Computed values

[DFT-HSE06] Pt5SbSc (space group P4/mmm, No. 123), uniaxial [100] strain of +2.4%: calculated band gap = 0.00 eV